Calculated properties

compound  case  method  remark  result
bare RuO2(110)  ordered monolayer of the alcohol C12H26O (R-OH → RO* + H*, R = dodecyl, H* on a surface anion), 2.55 molecules per nm², 1 per cell  optB88-vdW on rev-vdW-DF2 geometries  not checked against measurements; r2SCAN+rVV10's magnetism here may be an artefact; noisy by about 0.05 eV  bare-surface work function Φ_0 5.75 eV
sphalerite-type CdTe  Ti at the Cd position (Ti_Cd), most favourable atomic arrangement for each defect charge  DD-r²SCAN  not checked against measurements  relaxation volume ΔV_rel of the +1 charge state, Fermi energy at the valence band edge 0.0 Å³; relaxation volume of the defect with charge +1, electron chemical potential at the CBM 13.4 Å³; (dE_f/dε_∥)_min over orientations, (001) biaxial strain, tension positive, q = +1, E_F = E_VBM -4 meV/%; (dE_f/dε_∥)_max over orientations, (001) biaxial strain, tension positive, q = +1, E_F = E_VBM 2 meV/%; dE_f/dε for uniaxial stress ∥ [110] (ε > 0 in tension, q = +1, E_F = E_VBM, min. over orientations) -2 meV/%; maximum strain derivative of the defect formation energy over orientations, uniaxial tension along [110], charge state +1, Fermi level at the VBM 1 meV/%
4H-SiC (P63mc) with Ti on 6.25% of the Si sites (3.0×10²¹ cm⁻³)  periodic array of neutral dopants, site beside 4 C (quasi-cubic), at the undoped r2SCAN lattice, site symmetry 3m, no spin-orbit coupling  r2SCAN  not checked against measurements; another form is close in energy, and other methods may prefer it  average energy of the resonant Ti d level in the conduction band (VBM = 0) 3.47 eV; minimum energy E_min of the Ti d-derived band in the CB (vs. VBM) 2.62 eV; high-energy edge of the titanium d level in the conduction band, measured from the top of the valence band 5.44 eV; Ti d-level filling in the conduction band 0.0 %; Ti-projected weight of the Ti d resonance in the conduction band 62 %
Si-N bond scission by aqueous HF in Si(NH2)2(OH)-NHSiH3 (a model cluster for Si3N4)  no additional explicit waters, 1 M etchant, associative pathway  r²SCAN-D4/SMD//B3LYP-D4  this method missed its lab check  Gibbs free energy of the reactant complex relative to the separated reactants at 25 °C -21.2 kJ/mol; Gibbs free energy of the first transition state (Si-F bond formation) relative to the separated reactants at 25 °C 6.2 kJ/mol; ΔG(INT1, adduct) at 25 °C relative to separated reactants -80.8 kJ/mol; relative Gibbs energy of TS2 (hydrogen transfer, 25 °C, separated reactants as zero) 22.6 kJ/mol; ΔG(IM2) relative to isolated reactants (adduct, T = 25 °C) -18.5 kJ/mol; Gibbs free energy of TS3 (Si-N bond cleavage) relative to the separated reactants at 25 °C -12.2 kJ/mol